Computed values

Crystal  Space group  experiment  Theory  Remark  Result
orthorhombic I3 Sb1 Se2 Sn2  No. 63  -  r2SCAN+rVV10  -  volumetric mass density 5.84 g/cm3; energy of cohesion 2.79 eV atom⁻¹
trigonal Cu1 Ge1 H1 Y1  No. 164  -  r²SCAN  -  mean atomic volume 14.7 Å³ per atom
hexagonal O6 Pb1 Ta2  No. 193  -  r²SCAN  -  net spin moment 0.00 μ_B/atom
NiMnFe2O6  R3  -  r2SCAN+U  -  enthalpy of formation -1.64 eV atom⁻¹
tetragonal Ca1 Cl2 O5 Ta2  No. 139  -  r2SCAN+rVV10  -  enthalpy of formation -2.92 eV atom⁻¹
K3AcO3  Pm-3m  -  r²SCAN  -  calculated E_g 1.52 eV
fergusonite NdNbO₄  -  -  HSE06  4f levels left out  calculated E_g (direct) 5.46 eV
triclinic Bi2 F7 Rb1  No. 1  -  r2SCAN+rVV10  -  enthalpy of formation -2.73 eV atom⁻¹
cubic Al1 B1 Be1  No. 216  -  HSE06  -  calculated E_g (direct) 2.94 eV
rhombohedral Fe1 Pt1 Sn2 Ta2  No. 160  -  r²SCAN  -  enthalpy of formation -0.32 eV atom⁻¹
monoclinic Fe2 S3  No. 9  Fe2 S3 (phase not stated): density = 4.3 g/cm³ (293 K)  r²SCAN  -  volumetric mass density 3.21 g/cm3; energy above the lowest-energy combination of other phases 72 meV atom⁻¹; energy of cohesion 4.10 eV atom⁻¹
tetragonal Cd4 Mn1 Te5  No. 82  -  r2SCAN+rVV10  -  net spin moment 0.00 μ_B/atom
cubic Ba1 Ca1 O6 Ti2  No. 225  -  HSE06  -  calculated E_g (direct) 3.30 eV
rhombohedral B2 C1 Ce1  No. 166  -  r²SCAN  -  enthalpy of formation -0.60 eV atom⁻¹
hexagonal Cd1 Eu1 Si1  No. 186  -  r²SCAN  -  enthalpy of formation -0.46 eV atom⁻¹
tetragonal O5 S2 Ti2 Y2  No. 139  -  PBE  -  mean atomic volume 15.0 Å³ per atom
trigonal Cl6 Fe1 Mn1  No. 144  -  r2SCAN+U+rVV10  -  largest site-resolved magnetic moment 3.96 μB; magnetization 0.07 T; energy change from FM to the most stable non-FM ordering -78 meV per magnetic atom
rhombohedral Be14 Co3 Lu2  No. 166  -  r²SCAN  -  net spin moment 0.07 μ_B/atom
Na2La2O2I5  C2/m  -  HSE06  -  calculated E_g (direct) 2.78 eV
hexagonal Cl6 Cs1 Li1 V2  No. 187  -  r2SCAN+rVV10  -  calculated E_g (direct) 2.62 eV
β-NaFeO2-type LiInS₂  -  band gap = 3.57 eV (298 K)  HSE06  -  calculated E_g (direct) 3.32 eV
monoclinic Cd1 O6 Pb2 W1  No. 7  -  r²SCAN  -  mean atomic volume 14.3 Å³ per atom
rhombohedral F6 Hf1 Hg1  No. 148  -  r²SCAN  -  mean atomic volume 16.2 Å³ per atom
Tl2PtBr4  P4/mmm  -  r²SCAN  -  mean atomic volume 34.8 Å³ per atom